Calculated properties

When Li8ScO6 (R-3, #148) is calculated with r2SCAN meta-GGA, the V/N is 8.7 Å³ per atom.